Calculated properties

A neutral Ta monovacancy in TaNb<sub>3</sub>Sb<sub>4</sub> in Pmm2 (32-atom host supercell, chemical potentials taken from the elemental phases) was studied in DFT (PBEsol) (remark: doubtful: it includes the strain energy of another functional's geometry), where its ΔE<sub>f</sub> equals 1.4 eV. Within revPBE, a neutral Cd-on-Al antisite in ZnCdAl4O8 in F-43m (28-atom cell, from the pure elements) (remark: doubtful: it includes the strain energy of another functional's geometry) is found to have a ΔE<sub>f</sub> of 7.5 eV. A neutral Ta monovacancy in ZrTaC<sub>2</sub> in R-3m (28-atom host supercell, chemical potentials taken from the elemental phases) was studied in DFT (PBE) (remark: doubtful: it includes the strain energy of another functional's geometry), where its ΔE<sub>f</sub> equals 6.5 eV. Neutral Si on the Sn site in Sn<sub>2</sub>SiGeO<sub>8</sub> in Immm (24-atom host supercell, chemical potentials taken from the elemental phases) was studied in MACE-MPA-0 (machine-learned potential), where its ΔE<sub>f</sub> equals -1.9 eV. Within SevenNet-l3i5+D3(BJ) (machine-learned potential), a neutral Na vacancy in NaNO2 in Imm2 (32-atom cell, from the pure elements) is found to have a ΔE<sub>f</sub> of 3.3 eV. Within PBEsol+D3, a neutral Ga-on-Al antisite in Ga3AlAs2Bi2 in P3m1 (32-atom cell, from the pure elements) (remark: doubtful: it includes the strain energy of another functional's geometry) is found to have a ΔE<sub>f</sub> of 0.2 eV. Within DFT (PBE), a neutral Mg monovacancy (5-fold site) in Mg<sub>4</sub>SnSiO<sub>8</sub> in P2/m (28-atom host supercell, chemical potentials taken from the elemental phases) is found to have a ΔE<sub>f</sub> of 7.3 eV. A neutral Ta monovacancy in TaMo in Cmmm (Ta-rich case, periodic cell with 32 atoms) was studied in DFT (PBEsol), where its ΔE<sub>f</sub> equals 3.8 eV. Neutral interstitial F in Au<sub>2</sub>BiSbTe<sub>4</sub> in P1 (32-atom host supercell, chemical potentials taken from the elemental phases) was studied in DFT (PBE), where its ΔE<sub>f</sub> equals -2.2 eV. Neutral Mo on the W site in WMoN<sub>2</sub> in P6<sub>3</sub>/mmc (+0.75% biaxial strain in the (0001) plane of the ordered structure, 32-atom supercell, referenced to the pure elements) was studied in SevenNet-0 (machine-learned potential), where its ΔE<sub>f</sub> equals -0.5 eV. Within PET-OMat-S (machine-learned potential), neutral Cd on the Te site in Cd<sub>2</sub>Zn<sub>2</sub>Se<sub>2</sub>TeS in P3m1 (32-atom host supercell, chemical potentials taken from the elemental phases) is found to have a ΔE<sub>f</sub> of 2.8 eV. Within MACE-MPA-0 (machine-learned potential), a neutral S vacancy (site 2 of 4) in NbSSe in P3m1 (36-atom cell, from the pure elements) (remark: doubtful: it includes the strain energy of another functional's geometry) is found to have a ΔE<sub>f</sub> of 2.6 eV. Within LAK, a neutral Si monovacancy (site 4 of 5) in SiGe in P1 (Ge-rich case, periodic cell with 30 atoms) (remark: doubtful: it includes the strain energy of another functional's geometry) is found to have a ΔE<sub>f</sub> of 3.1 eV. Within PET-MAD-S 1.6 (machine-learned potential), a neutral Hf monovacancy (site 1 of 3) in Hf<sub>6</sub>AlSiC<sub>4</sub> in P-6m2 (36-atom host supercell, chemical potentials taken from the elemental phases) is found to have a ΔE<sub>f</sub> of 4.7 eV. Within SCAN, a neutral Si interstitial in SnSi2Ge3 in I-4m2 (54-atom cell, from the pure elements) (remark: doubtful: it includes the strain energy of another functional's geometry) is found to have a ΔE<sub>f</sub> of 3.5 eV. A neutral Sb-on-Te antisite (site 3 of 5) in BiSb3SeTe5 in Cm (30-atom cell, from the pure elements) was studied in PET-MAD-S 1.6+D3(BJ) (machine-learned potential), where its ΔE<sub>f</sub> equals 0.8 eV. A neutral Sb monovacancy in SrCuSb in P6<sub>3</sub>/mmc (24-atom host supercell, chemical potentials taken from the elemental phases) was studied in DFT-LDA (remark: doubtful: it includes the strain energy of another functional's geometry), where its ΔE<sub>f</sub> equals 4.1 eV. Within PBE+D3(BJ), neutral Se on the S site (site 2 of 3) in TiSn<sub>2</sub>S<sub>3</sub>Se<sub>3</sub> in P3m1 (36-atom host supercell, chemical potentials taken from the elemental phases) is found to have a ΔE<sub>f</sub> of 0.3 eV. Within DFT (PBE), a neutral W monovacancy in WMo<sub>2</sub>Si<sub>6</sub> in C222 (36-atom host supercell, chemical potentials taken from the elemental phases) (remark: doubtful: it includes the strain energy of another functional's geometry) is found to have a ΔE<sub>f</sub> of 2.4 eV. Within DFT (PBEsol), a neutral Si monovacancy (site 1 of 2) in MoSiC<sub>2</sub> in P3m1 (32-atom host supercell, chemical potentials taken from the elemental phases) is found to have a ΔE<sub>f</sub> of 5.8 eV. Within DFT (PBE), a neutral Mo monovacancy in VMoN<sub>2</sub> in P6<sub>3</sub>/mmc (32-atom host supercell, chemical potentials taken from the elemental phases) is found to have a ΔE<sub>f</sub> of 1.5 eV. Within DFT (PBEsol), a neutral Hf monovacancy in a sheet of HfZrN<sub>2</sub>Cl<sub>2</sub> (24-atom host supercell, chemical potentials taken from the elemental phases) is found to have a ΔE<sub>f</sub> of 12.4 eV. A neutral Ti monovacancy in rock-salt TiN in Fm-3m (N-rich case, periodic cell with 32 atoms) was studied in DFT (r2SCAN) (remark: doubtful: it includes the strain energy of another functional's geometry), where its ΔE<sub>f</sub> equals -0.5 eV. A neutral C monovacancy (5-fold site) in rhombohedral Al<sub>4</sub>C<sub>3</sub> (C-rich case, periodic cell with 28 atoms) was studied in DFT-LDA, where its ΔE<sub>f</sub> equals 2.9 eV. Within DFT (r2SCAN), a neutral Sc monovacancy (site 1 of 2) in Sc<sub>2</sub>GaAl<sub>3</sub>N<sub>6</sub> in Cm (36-atom host supercell, chemical potentials taken from the elemental phases) (remark: doubtful: it includes the strain energy of another functional's geometry) is found to have a ΔE<sub>f</sub> of 9.8 eV. A neutral Ge monovacancy in Heusler MnCo<sub>2</sub>Ge (32-atom host supercell, chemical potentials taken from the elemental phases) was studied in PET-OMat-S (machine-learned potential), where its ΔE<sub>f</sub> equals 3.1 eV. A neutral O monovacancy (10-fold site) in Hf<sub>3</sub>NbO<sub>8</sub> in I-42m (24-atom host supercell, chemical potentials taken from the elemental phases) was studied in DFT (PBEsol) (remark: doubtful: it includes the strain energy of another functional's geometry), where its ΔE<sub>f</sub> equals 6.0 eV. Within r²SCAN+D3(BJ), a neutral Ti monovacancy (site 1 of 2) in Zr<sub>2</sub>Ti<sub>3</sub>N<sub>5</sub> in R-3m (40-atom host supercell, chemical potentials taken from the elemental phases) (remark: doubtful: it includes the strain energy of another functional's geometry) is found to have a ΔE<sub>f</sub> of 3.9 eV. Within PET-OMat-S (machine-learned potential), a neutral Ga monovacancy in Cu<sub>3</sub>Ga in P6<sub>3</sub>/mmc (Ga-rich case, periodic cell with 24 atoms) is found to have a ΔE<sub>f</sub> of 1.5 eV. A neutral Zr monovacancy in ZrSi<sub>2</sub> in Cmcm (Si-rich case, periodic cell with 30 atoms) was studied in DFT-LDA (remark: doubtful: it includes the strain energy of another functional's geometry), where its ΔE<sub>f</sub> equals 2.1 eV. Within PET-MAD-S 1.6 (machine-learned potential), a neutral Ga monovacancy (next to 4 N) in Ga<sub>2</sub>Al<sub>2</sub>N<sub>3</sub>As in P3m1 (32-atom host supercell, chemical potentials taken from the elemental phases) is found to have a ΔE<sub>f</sub> of 2.5 eV. A neutral S monovacancy (next to 3 Zr) in ZrTiS<sub>2</sub>Se<sub>2</sub> in P3m1 ((0001) biaxial strain ε = -3%, 24-atom cell, relative to the pure elements) was studied in SevenNet-l3i5+D3(BJ) (machine-learned potential), where its ΔE<sub>f</sub> equals 3.1 eV.